{"compound": "supported Au_6 cluster on bare WC(0001), W-terminated", "system": "lowest-energy isomer identified, without surface reaction", "method": "RPBE", "remark": "the same calculation in r2SCAN+rVV10 missed its lab check; a larger cell may hold a lower, longer shape", "Eb/n relative to isolated adatoms (positive = attractive) [eV]": -0.05, "single-atom removal energy, referenced to an isolated adatom on the surface [eV]": -0.02, "E/atom above the bulk metal [eV]": -0.52, "per-atom atomization energy of the supported cluster, to free atoms and the bare surface [eV]": 2.98, "energy required to break up into separate 4- and 2-atom clusters on the surface [eV]": 0.00, "energy required to break up into separate 3- and 3-atom clusters on the surface [eV]": 0.01}
{"compound": "polar Pca2₁ phase of ZrO₂ with 6.25 cat.% Al and compensating vacancies on 1.56% of O sites", "system": "(111) film, +2% biaxial strain, Zr₃₀Al₂O₆₃ SQS cell, single domain, axis 1 = long axis, axis 3 ∥ P (fluorite reference)", "method": "DFT-PBEsol", "remark": "not checked against measurements; functionals disagree widely", "piezoelectric tensor component e33 [C/m²]": -1.92}
{"compound": "CH₃CCH₃* on Si-terminated NiSi₂(111)", "method": "rev-vdW-DF2", "minimum adsorbate–surface C–Si distance [angstrom]": 1.83, "minimum adsorbate–surface C–Ni distance [angstrom]": 2.32, "longest carbon-hydrogen bond length in the adsorbate [angstrom]": 1.11, "r(C–C) within the adsorbate [angstrom]": 1.51}
{"compound": "zinc-blende AlAs", "space_group": "F-43m", "system": "Cl on As's site, charge +2, no free-carrier scattering, 1e20 defects/cm³", "method": "r2SCAN + T-matrix and Boltzmann transport", "remark": "this method missed its lab check on dopants that give free carriers; the defect's scattering is probably a little low; rough, as an atom is too loosely held to be harmonic", "lattice thermal conductivity κL at 200 K [W m-1 K-1]": 29.5, "lattice thermal conductivity κL at 400 K [W m-1 K-1]": 22.2, "lattice thermal conductivity κL at 600 K [W m-1 K-1]": 17.3}
{"compound": "In-Ga-Zn oxide (amorphous, 3:1:2 metal atomic ratio)", "system": "O atom (bonded to 2 In and 2 Zn; 3.44 Å from the defect) at interstitial H (charge -1; as a hydroxyl; nearest metals Zn at 2.3 Å, Ga at 2.4 Å, Zn at 2.7 Å, In at 2.8 Å and Ga at 2.8 Å)", "method": "DFT-r2SCAN", "remark": "such values missed their lab check; a learned potential made the glass; it may ionize in a larger cell; metals trap two of the electrons, and in HSE06 such forms are almost never as stable as charge +1; includes a lasting rearrangement of the glass", "nuclear quadrupole coupling constant C_Q of ¹⁷O [MHz]": -2.25, "electric field gradient asymmetry parameter": 0.24}
{"compound": "t-Hf₀.₅Zr₀.₅O₂:Zn (P42/nmc) with 3.12% Zn on the cation sublattice and 1.56% charge-compensating V_O on the O sublattice", "system": "relaxed lattice parameters and positions (zero stress), one Zr₁₆Hf₁₅ZnO₆₃ SQS, no configurational averaging", "method": "DFT-r2SCAN", "remark": "not checked against measurements", "shortest pseudocubic lattice parameter [angstrom]": 5.082, "intermediate axis length of the pseudocubic unit cell [angstrom]": 5.082, "longest pseudocubic lattice parameter [angstrom]": 5.207}
{"compound": "Al_Hf + V_O complex at the (010)-plane 180° domain wall in Pca2₁ orthorhombic HfO₂", "system": "tetragonal distortion in antiphase across a Pbca-like boundary, polar layers not offset, net charge +1, pair at nonpolar parent coordinates (0, 0, 0) and (-0.25, -0.25, 0.25), O site of coordination number 3, 53 Å² of boundary per pair, boundary motion with O traversing the cation plane", "method": "r2SCAN+rVV10", "remark": "not checked against measurements; the wall slides freely from some places; a lower path may be missing; uncorrected for its images' field, which can attract the wall", "largest overall uphill energy for the domain wall to get past the defect, easier of the two directions [eV]": 1.037, "maximum cumulative energy rise as the domain wall passes the defect, harder direction [eV]": 1.069}
{"compound": "shorted SrRuO₃(001)/PbTiO₃(001)/SrRuO₃(001) MFM stack (tetragonal P4mm ferroelectric, SrO electrode termination)", "system": "17 cation planes thick, ending in TiO2, cubic perovskite SrRuO3 strained to fit the film, abrupt single-domain model, with Hf in place of all the outermost cations at its top interface, polarized toward the top interface", "method": "TASK on r2SCAN+rVV10 geometries", "remark": "not checked against measurements; sensitive to spin; a band edge is near the Fermi level in r2SCAN+rVV10, so carriers may spill into the film", "out-of-plane internal field E_int in the film (positive if parallel to the polarization) [MV/cm]": -5.1}
{"compound": "HfO₂(-111) (monoclinic, hydroxylated, 2.3 terminal OH nm⁻² + 2.3 bridging OH nm⁻²)", "system": "O atom (in C9H24HfN3O3; bonded to O and C, and to Hf of the surface) of the adsorbed product of the step O-Hf(NEtMe)3* + O3 → O-Hf(NEtMe)2(NMeCHMe-OOOH)* (earlier: Hf(NEtMe)4 binds at O-H and loses NEtMe as HNEtMe), adsorbed at an areal density of 0.76/nm²", "method": "HSE06 ΔSCF on r2SCAN+rVV10 geometries", "remark": "its lab check passed, but had no case like this; the product may have lower forms; less sure, as electrons probably drifted into a level that the hole pulls down", "binding energy Eb of the oxygen 1s level with respect to the vacuum level of the surface without adsorbates (calibrated to one measured line) [eV]": 538.61, "ΔEB(O 1s) relative to the substrate line [eV]": 3.41}
{"compound": "amorphous Ta2O5 with 4.7 OH per nm²", "system": "reaction O-H* + SiMe3(NMe2) → O-SiMe3* + HNMe2 (SiMe3(NMe2) = (dimethylamino)trimethylsilane), 1.27 nm² cell", "method": "ωB97M-V//r2SCAN+rVV10", "remark": "r2SCAN+rVV10 missed its lab check on barriers; a lower path may exist; one patch of a glass that a learned potential made; the slab has a lower form", "ETS − EIS, with the adsorbed state as initial state (IS) [eV]": 0.70, "ΔETS (vs. separated reactants) [eV]": -0.80}
{"compound": "amorphous Si₃N₄ film surface with NH₂ and NH site densities of 4.3 and 4.3 nm⁻², respectively", "system": "reaction N-H* + MoO2Cl2 → N-MoO2Cl* + HCl at a full inhibitor layer of 2,2,6,6-tetramethyl-3,5-heptanedione (enol) (bound by Hthd + NH2* → C11H19O2* + NH3; 1.7 per nm²), less one molecule per cell,, lateral cell area 1.16 nm², under 10 Pa of gas", "method": "transition-state theory on HSE06-D3(BJ)//r2SCAN+rVV10", "remark": "not checked against measurements; its edge-sharing tetrahedra may be unusually reactive; one patch of a glass that a learned potential made; the reference layer relaxed to a lower form; the slab has a lower form; with estimated vibrations", "log10 of the site-normalized net reaction rate in s⁻¹ at 250 °C, with competing channels neglected": 2.5, "log10 of the site-normalized net reaction rate in s⁻¹ at 400 °C, with competing channels neglected": 2.1, "log10 of the site-normalized net reaction rate in s⁻¹ at 550 °C, with competing channels neglected": 1.7}
{"compound": "gaseous HfCp(OH)2⁺", "system": "singlet, cation of: (cyclopentadienyl)dihydroxohafnium", "method": "ωB97X-D3(BJ)", "zero-point vibrational energy (ZPVE) [eV]": 3.027}
{"compound": "hydroxylated (010) face of beta-Ga₂O₃, originally bearing 5.8 terminal and 5.8 bridging OH per square nanometer, of which 11.6 per square nanometer are replaced by fluorine", "system": "reaction OH(surface) + HF(g) → F(surface) + H2O(g), simulation cell with a 1.37 nm² cross-section parallel to the surface", "method": "r2SCAN+rVV10", "remark": "not checked against measurements; a rebuilt layer, which a real surface needn't reach", "average ΔE of reaction over the coverage range from zero to the present coverage [eV]": -0.14, "average ΔE of reaction over the coverage range from 8.7 per nm² to the present coverage [eV]": 0.26}
{"compound": "anatase cell of 8 TiO₂ units with 1 La and 1 Sb occupying Ti positions", "system": "lowest-energy config. found, stress σ = 0, s.g. P1, ideal anatase axes a ≤ b", "method": "DFT (LDA)", "remark": "the same calculation in PBEsol on the r2SCAN+rVV10 structure missed its lab check", "ion-clamped dielectric constant in the a direction": 5.82, "high-frequency relative permittivity ε∞ in the b direction": 5.62, "optical-frequency dielectric constant for E ∥ c": 5.30}
{"compound": "regular Si-Si bond near the SiO₂/Si(001) interface (model 2)", "system": "1.9 Å into the Si from interface 1, total charge 0, reaction: Si-Si + H2 → Si-H + H-Si", "method": "DFT-r2SCAN", "remark": "one path at one site in one model; only H's modes are counted; not checked against measurements", "forward-barrier shift from zero-point motion with hydrogen [eV]": -0.027, "forward-barrier shift from zero-point motion with deuterium [eV]": -0.019, "ZPE correction to the reverse activation energy (H) [eV]": -0.115, "zero-point energy correction to the reverse barrier for deuterium [eV]": -0.081, "change in reaction energy due to zero-point energy, for hydrogen [eV]": 0.088, "ΔZPE of reaction for D [eV]": 0.062}
{"compound": "a-Al₂O₃ with a surface OH coverage of 7.2 per nm²", "system": "reaction [C2H3O2]* + Mo(CO)6 → [C2H3O2]Mo(CO)5* + CO at a full inhibitor layer of acetic acid (bound by AcOH + OH* → C2H3O2* + H2O; 5.4 per nm²), lateral cell area 1.11 nm², under 10 Pa of gas", "method": "transition-state theory on r2SCAN+rVV10", "remark": "not checked against measurements; one patch of a glass that a learned potential made; the reference layer relaxed to a lower form; the slab has a lower form; with estimated vibrations", "kB T² d ln k/dT for the reaction from the adsorbed state at 250 °C [eV]": 1.27, "log10(ν / s⁻¹) of the reaction out of the adsorbed state at 250 °C": 13.0, "log10 of the forward rate constant from the adsorbed state (s⁻¹) at 250 °C": 0.8, "common logarithm of the rate coefficient for the reverse process (per second) at 250 °C": 7.2, "log10 of the reaction probability at 250 °C": -11.2}
{"compound": "an isolated pair of neutral F and Fe atoms", "system": "lowest electronic state found, positive if the Fe end is positive", "method": "scalar-relativistic r2SCAN", "permanent dipole moment (PDM) at R = 1.5 Å [D]": 2.08}
{"compound": "hexagonal La2O3", "space_group": "P-3m1", "system": "Zn on La's site, net spin 2 μB at charge +1 and 1 μB at charge 0", "method": "DD-r2SCAN", "remark": "the same atoms are lower as another defect; the host also self-traps holes; such values missed their lab check", "vertical photoionization energy for hole emission from charge state +1 [eV]": 2.37}
{"compound": "a-MoO₃ with 4.1 OH/nm² (Mo native oxide model)", "system": "reaction [C6H6N]* + MoCl5 → Cl* + [C6H6N]MoCl4 at a full inhibitor layer of aniline (bound by aniline + OH* → C6H6N* + H2O; 2.7 per nm²), less one molecule per cell,, lateral cell area 1.46 nm², under 10 Pa of gas", "method": "transition-state theory on rev-vdW-DF2//r2SCAN+rVV10", "remark": "not checked against measurements; a structure isn't fully relaxed; an inhibitor lifts off the surface, over an unknown barrier; from a constrained structure, not a true saddle; its electronic state is in doubt; one patch of a glass that a learned potential made; with estimated vibrations", "log10 of the site-normalized net reaction rate in s⁻¹ at 250 °C, with competing channels neglected": 2.5, "log10 of the site-normalized net reaction rate in s⁻¹ at 400 °C, with competing channels neglected": 2.9, "log10 of the site-normalized net reaction rate in s⁻¹ at 550 °C, with competing channels neglected": 2.4}
{"compound": "F loss from adsorbed Mo(NH)F₂ to give Mo(NH)F* and F* on β-Mo₂N(001) with Mo/N termination", "method": "rev-vdW-DF2", "TS Mo···F distance (bond cleavage) [angstrom]": 3.38, "TS imaginary mode frequency with a frozen slab (absolute value) [1/cm]": 64, "transition-state net Bader charge of the adsorbate [e]": -1.34, "ΔE_ZPE‡ for the forward reaction [eV]": -0.04}
{"compound": "amorphous indium-gallium oxide (1:5 In:Ga)", "system": "O atom (bonded to 3 Ga; 3.80 Å from the defect) at interstitial H (charge -1; as H on metal; nearest metals Ga at 1.7 Å, Ga at 1.8 Å, Ga at 2.3 Å, Ga at 2.8 Å and In at 3.3 Å)", "method": "DFT-r2SCAN", "remark": "such values missed their lab check; a learned potential made the glass; usually not the lowest form at this charge", "nuclear quadrupole coupling constant C_Q of ¹⁷O [MHz]": 5.48, "electric field gradient asymmetry parameter": 0.30}
{"compound": "wurtzite AlN doped with 25% Sc on the cation sites", "system": "(0001) film, +3% biaxial strain, Al₃₆Sc₁₂N₄₈ SQS cell, homogeneous polarization switching via the h-BN-like structure", "method": "DFT (LDA)", "spontaneous polarization Ps (half the switched charge along c) [μC/cm2]": 92.4}
{"compound": "In-Ga-Zn oxide (amorphous, 2:1:1 metal atomic ratio)", "system": "In atom (bonded to 6 O at 2.12 to 2.41 Å), pristine structure from quench run 4", "method": "r2SCAN with semicore states", "remark": "such values missed their lab check, which had only other elements; a learned potential made the glass; the sign means little, as η is near 1", "¹¹⁵In C_Q [MHz]": 150}
{"compound": "gas-phase dissociative ionization e⁻ + GeMeBr → GeBr⁺ + CH3 + 2 e⁻", "method": "ωB97M-V//ωB97X-D3(BJ)", "remark": "not checked against measurements", "thermodynamic threshold (T = 0 K) [eV]": 9.94}
{"compound": "transition state of the gas-phase ligand exchange Si(CH3)3(N(CH3)2) + SiH3N(CH3)2 → Si(CH3)2(N(CH3)2)2 + SiH3CH3", "system": "on the singlet surface", "method": "ωB97X-D3(BJ)", "abs(ν_imag) [1/cm]": 239, "total Hirshfeld charge of the reactant 1 fragment [e]": -0.18}
{"compound": "gaseous NHCl", "system": "name: chlorohydridonitrogen", "method": "binary-encounter-Bethe (BEB) theory on Hartree-Fock orbitals with an ωB97M-V threshold", "remark": "not checked against measurements", "electron-impact total ionization cross section (TICS) at 12 eV [Å²]": 0.0677, "electron-impact total ionization cross section (TICS) at 15 eV [Å²]": 0.538, "electron-impact total ionization cross section (TICS) at 20 eV [Å²]": 1.61, "electron-impact total ionization cross section (TICS) at 30 eV [Å²]": 3.25, "electron-impact total ionization cross section (TICS) at 50 eV [Å²]": 4.70, "electron-impact total ionization cross section (TICS) at 70 eV [Å²]": 5.06}
{"compound": "Ge dangling bond with two Ge and one Si back-bond near the SiO₂/Si₀.₂₅Ge₀.₇₅(001) interface, the Si₀.₂₅Ge₀.₇₅ relaxed", "system": "0.5 Å into the Si0.25Ge0.75 from interface 2, total charge 0, reaction: Ge• + H2 → Ge-H + H", "method": "HISS + transition-state theory with a kT/h prefactor", "remark": "one path at one site in one model; the released atom ends up bonded, not free; the reactants have a lower arrangement; the same calculation in HSE06 missed its lab check", "base-10 logarithm of the zero-point-corrected forward rate in s⁻¹ at 125 °C": 7.8, "base-10 logarithm of the zero-point-corrected forward rate in s⁻¹ at 400 °C": 10.1}
{"compound": "Cu in place of one Co atom in the top plane of the ferromagnetic Co(0001) surface", "method": "BEEF-vdW on rescaled rev-vdW-DF2 geometries", "remark": "the same calculation in rev-vdW-DF2 missed its lab check on pure metals", "E_sub (Cu from Cu(s), Co to FM Co(s)) [eV]": 0.09, "segregation energy relative to the equivalent site 4.0 Å below the surface (negative if this site is favored) [eV]": -0.38}
{"compound": "otherwise hydrogen-terminated Si(001) 2x1 surface", "system": "reaction Si2H6(g) → SiH3* + SiH3* (dissociative adsorption; SiH3 goes to the As atom and SiH3 to the Si atom) at the two atoms of one dimer (bare Si and bare As), cell cross-section 2.36 nm² parallel to the surface", "method": "r2SCAN+rVV10", "d_Si-As (new bond, final state) [angstrom]": 2.36, "interatomic distance of the newly created Si-Si bond in the reaction product [angstrom]": 2.34}
{"compound": "Ruddlesden-Popper-type Ca₃Sn₂O₇", "system": "zero-stress Cmc2_1 structure, axes as in the ideal tetragonal RP cell, a ≤ b", "method": "DFT-PBEsol", "remark": "not checked against measurements", "average a-axis polar displacement of tin atoms [angstrom]": 0.025, "mean Sn polar displacement along the b axis [angstrom]": 0.025, "average Sn polar off-centering along c [angstrom]": 0.000, "formal-charge ionic polarization [μC/cm2]": 12.4}
{"compound": "p(2×2) buckled-dimer reconstruction of clean Si(100)", "system": "band of the antisymmetric C-H stretch of CH3 bonded to N (the higher in wavenumber of 2 such; 2 modes per cell) at the reacting site after the step SiMe3(NMe2) → SiMe3* + NMe2*, cell covering 1.2 square nanometres", "method": "DFT-PBEsol", "remark": "not checked against measurements; the product may have lower forms; rough, from few k-points", "in-plane IR intensity per cell (x + y) [km/mol]": 27}
{"compound": "AlH(CH₃)₂* on Al-terminated RuAl(100)", "method": "RPBE//rev-vdW-DF2", "remark": "the same calculation in rev-vdW-DF2 missed its lab check on binding energies", "Gibbs adsorption energy within the harmonic approximation at 200 °C and 10 Pa [eV]": 0.16, "Gibbs adsorption energy within the harmonic approximation at 300 °C and 10 Pa [eV]": 0.45, "Gibbs adsorption energy within the harmonic approximation at 400 °C and 10 Pa [eV]": 0.74}